First-principles data

formula & space group & case & theory & remark & result \\
\hline
Al$_{4}$As$_{3}$Sb & Cm & - & HSE06@PBE & - & computed electronic band gap 1.62 eV \\
CsPbI$_{3}$ & Pm$\bar{3}$m & on the lattice of CsPbBr3 & HSE06@PBE & - & computed minimum direct band gap 0.602 eV \\
InVSe$_{4}$ & P2$_{1}$/c & no spin & LDA & - & N(E) within ~0.4 eV of E$_{F}$ 0.694 states/eV per atom \\
YSc$_{2}$N$_{3}$ & Cmcm & - & PBE & - & G$_{Hill}$ 134.8 GPa; VRH-averaged elastic modulus E 323.4 GPa; Poisson's ratio (Voigt–Reuss–Hill average) 0.199; speed of sound (longitudinal, polycrystalline) 8.619 km/s; polycrystalline transverse sound velocity 5.282 km/s; elastic Debye temperature θ$_{D}$ 745.1 K \\
Sc2GaN3 & P-3m1 & on the lattice of Sc2AlN3 & PBE & - & G$_{Hill}$ 127.0 GPa; VRH-averaged elastic modulus E 322.9 GPa; elastic stiffness constant C$_{11}$ 451.7 GPa; elastic stiffness constant C$_{12}$ 149.6 GPa; elastic stiffness constant C$_{13}$ 115.6 GPa \\
Pb2MgSeTe2 & P-3m1 & - & PET-OMat-S (machine-learned potential) & - & formation enthalpy -0.60 eV/atom \\
Ga$_{3}$N$_{2}$Sb & P3m1 & - & PBEsol & - & ρ$_{calc}$ 6.313 g/cm³; ⟨d$_{NN}$⟩ 2.170 Å; lattice parameter along the a axis 3.166 Å; cell parameter along the c axis 21.75 Å; average distance from the Sb site to its 4 nearest neighbors 3.077 Å \\
B2 ZrRu & Pm$\bar{3}$m & - & revPBE & without LO-TO splitting & highest-frequency Γ mode without LO–TO splitting 185 cm-1 \\
SnSi$_{5}$C$_{6}$ & P3m1 & -3% uniaxial strain along [1-100] & MACE-MPA-0 (machine-learned potential) & - & mean atomic volume 11.2 Å^3/atom \\
MgZnO$_{2}$ & P$\bar{6}$m2 & -1.5% biaxial strain in the (10-10) plane & WC & - & strain energy per atom 2.558 meV/atom; mean in-plane stress σ$_{∥}$ (positive = tensile) -2.729 GPa \\
SrGaAl$_{2}$As & P3m1 & - & MACE-MPA-0 (machine-learned potential) & - & mean atomic volume 23.9 Å^3/atom \\
FeNiO$_{2}$ & C2/m & - & PBE & - & largest local magnetic moment (spin contribution) 3.186 μ_B \\
IrCo$_{2}$Ni & P4/mmm & - & PBEsol & not the ground state & mean atomic volume 11.4 Å^3/atom \\
PbSi$_{2}$C$_{3}$ & I$\bar{4}$m2 & - & LDA & - & bulk elastic modulus 187 GPa \\
NiV3O6F2 & Amm2 & - & r2SCAN & - & magnetic moment 0.42 μ_B/atom \\
HfZrTi$_{2}$N$_{4}$ & Pmmm & +0.8% biaxial strain in the (010) plane & SevenNet-l3i5 (machine-learned potential) & - & mean atomic volume 11.1 Å^3/atom \\